[r2SCAN] TiCo5 (Cmmm): elastic constant C44 = 125 GPa, elastic constant C55 = 159 GPa, elastic constant C66 = 134 GPa